compound & space group & system & method & remark & QTAIM charge of the Ru atom with the defect in the -1 charge state [e] \\
\hline
CuAu-ordered Ga$_{0.5}$Al$_{0.5}$As & P$\bar{4}$m2, #115 & Ru substituting for Al (RuAl), atomically ordered alloy & r2SCAN meta-GGA & this charge state isn't settled & 0.09 \\